First-principles data

Compound & Symmetry & Case & Theory & Remark & Result \\
\hline
YMg$_2$O$_3$ & #71 & - & r2SCAN meta-GGA & - & mass density 4.56 g cm⁻³; ΔE vs. competing phases 344 meV atom⁻¹; cohesion energy 5.43 eV per atom; total DOS at the Fermi energy 0.12 per eV per atom \\
Pu$_2$Cu$_{17}$ & #166 & - & r2SCAN meta-GGA & - & mass density 10.07 g cm⁻³; ΔE vs. competing phases 11 meV atom⁻¹; cohesion energy 3.86 eV per atom; total DOS at the Fermi energy 0.55 per eV per atom \\
Hf$_6$C$_5$ & #12 & (10-1) surface plane & r2SCAN meta-GGA & - & specific surface energy 2.0 J/m² \\
ScCrTeO$_6$ & #150 & temperature: 300 & Boltzmann equation in the hybrid HSE06 & without scattering by spins & average lattice thermal conductivity at 300 K (HSE06) 13.46 W m⁻¹ K⁻¹; lowest principal lattice thermal conductivity (LTC) at 300 K from an HSE06 phonon BTE calculation 12.81 W m⁻¹ K⁻¹; κ$_L$ anisotropy (max/min) at 300 K from the HSE06 phonon BTE 1.08 \\